Computed values

Compound  Symmetry  System  Functional  Remark  M_tot per cell [Bohr magnetons]  Maximum site-projected spin moment [Bohr magnetons]
ordered Ga0.6Al0.4P  No. 8  neutral vacancy on the phosphorus sublattice (V_P) (site 2 of 5), 30-site supercell  DFT (PBE)  doubtful: the moment doesn't fit the electron count, so bands are partly filled on this k-mesh  0.875  0.060
β-cristobalite SiO2  I-42d  neutral Si vacancy, 24-atom cell  DFT (PBEsol)  -  3.999  0.719
ZnMn2O4  No. 141  neutral antisite manganese on the zinc sublattice (Mn_Zn), 28-site supercell  PBE+U  not the ground state  37  4.605
Mg3MnO4  No. 12  nickel-for-manganese substitution (Ni_Mn), site fraction 1/6  revPBE+U  -  2.999  4.635
HfZrTiGeO8  I-4  neutral H interstitial, 24-atom cell  DFT (PBE)  -  1  0.422
CsBi  P21/c  neutral Bi vacancy (site 3 of 4), 32-atom cell  PW91  doubtful  0.332  0.094
calcite (CaCO3)  -  copper-for-calcium substitution (Cu_Ca), 16.7% Cu-doped  DFT (PBEsol)  -  1  0.619
SiSSe  -  I substituting for Se in a sheet, 1 in 12  DFT (PBE)  doubtful  0.328  0.010
orthorhombic perovskite KNbO3  -  tungsten-for-niobium substitution (W_Nb), -1% equibiaxial strain parallel to (100), W doping level 25%  r2SCAN meta-GGA  doubtful: the moment doesn't fit the electron count, so bands are partly filled on this k-mesh  0.617  0.218
In2GaP2As  No. 156  mercury-for-indium substitution (Hg_In) (site 4 of 4), site fraction 1/12  DFT (PBEsol)  doubtful  0.153  0.014
half-Heusler LiZnP  -  neutral antisite lithium on the zinc sublattice (Li_Zn), 24-site supercell  PBE+D3(BJ)  doubtful  0.004  0.001
21R-SiC  -  boron-for-carbon substitution (B_C) (site 1 of 7), 14.3% B-doped  AM05  doubtful  0.083  0.030
ε-InSe  P-6m2  I substituting for Se (site 2 of 2), 1 in 16  PBE+D3(BJ)  doubtful: the moment doesn't fit the electron count, so bands are partly filled on this k-mesh  0.555  0.031
thortveitite-type Sc2Si2O7  -  neutral vacancy on the scandium sublattice (V_Sc), 33-site supercell  DFT (PBE)  -  3  0.474
ordered MnS0.5Se0.5  No. 166  neutral vacancy on the manganese sublattice (V_Mn), 28-site supercell  DFT (PBEsol)  doubtful: the moment doesn't fit the electron count, so bands are partly filled on this k-mesh  4.003  3.992
Ba2SrTi3O9  Pmm2  neutral Ti vacancy (site 2 of 2), 30-atom cell  DFT-LDA  doubtful: the moment doesn't fit the electron count, so bands are partly filled on this k-mesh  3.826  0.565